First-principles data

Li12SrHg (space group Fm-3c, no. 226) / r2SCAN / enthalpy of formation: -0.08 eV atom⁻¹
Tl4AgTe2I (space group I4/mcm, no. 140) / r2SCAN+rVV10 / magnetic moment: 0.00 μ_B/atom
V2O5 (space group P4/nmm, no. 129) / r2SCAN+rVV10 / frequency of the lowest-lying optical mode: -81 cm^-1 / highest zone-centre phonon wavenumber with the longitudinal-optical (LO) correction: 1067 cm^-1
ZrNi4P2 (space group P42/mnm) / r2SCAN+rVV10 / spin polarization of the current (negative for minority spin): 0.0 % / RMS Fermi velocity vF,rms: 2.47 10⁵ m/s / lowest intraband plasma frequency over all polarization directions: 3.27 eV / resistivity–mean free path product: 12.0 10⁻¹⁶ Ω m² / minimum ρλ over the transport axes: 10.7 10⁻¹⁶ Ω m² / ρλ figure of merit along the least favorable axis: 12.7 10⁻¹⁶ Ω m²